crystal  system  theory  remark  initial-state ΔBE(Ga 1s) vs. the Ga mean in the defect-free film [eV]  change in the atom's initial-state Ga 1s binding energy on introducing the defect [eV]
a-InGaZnO₄ obtained at a quenching rate of 3 K ps⁻¹  Ga atom (with a share of the trapped electrons; neighbours O at 1.86, 1.98 and 2.09 Å; nearest metal Zn at 2.53 Å; 1.61 Å from the defect) at an O vacancy (charge 0; the missing O was bonded to 2 Ga and 1 Zn; nearest metals Zn at 1.4 Å, Ga at 1.6 Å, Ga at 2.6 Å, Ga at 3.2 Å and Zn at 3.5 Å)  DFT (r2SCAN)  not checked against measurements; a learned potential made the glass; with the core hole its sign may differ  0.04  -0.14
Ga₂O₃ in the amorphous phase  Ga atom (bonded to 4 O; 3.79 Å from the defect) at an O vacancy holding one H (charge +1; as H on metal; the missing O was bonded to 3 Ga; nearest metals Ga at 1.8 Å, Ga at 1.9 Å, Ga at 2.4 Å, Ga at 3.3 Å and Ga at 3.6 Å)  DFT (r2SCAN)  not checked against measurements; a learned potential made the glass; without the cell's charged background, about 0.2 eV higher per unit of positive charge; with the core hole its sign may differ  0.30  0.12
a-In–Ga–Zn–O with cation ratio In:Ga:Zn = 4:2:3  Ga atom (bonded to 4 O; 3.78 Å from the defect) (the lower in shift of 2 such) at an O vacancy (charge 0; the missing O was bonded to 2 In and 1 Ga; nearest metals Ga at 1.4 Å, In at 1.8 Å, In at 2.3 Å, Zn at 2.7 Å and Zn at 3.4 Å)  DFT (r2SCAN)  not checked against measurements; a learned potential made the glass; with the core hole its sign may differ  0.10  -0.10